Simulation summary

MgCdZn2Si2O8 [C2/m] | TPSS (remark: doubtful: it includes the strain energy of another functional's geometry) | ΔE_mix vs. Imma MgZnSiO4 and Imma CdZnSiO4: 15.59 meV atom⁻¹